Simulation summary

Crystal, Symmetry, Method, Calculated smallest valence-to-conduction band separation at the same k-point [eV]
SrNiO3, Pnma, hybrid DFT (HSE06), 3.34